Computed values

formula; method; valence band lineup (film measured from the substrate) [eV]; conduction band lineup (film measured from the substrate) [eV]
tetragonal LaOBr(001)/cubic Si(110) heterointerface, coincidence cell 2; r2SCAN+rVV10 with HSE06 band edges; -2.48; 1.42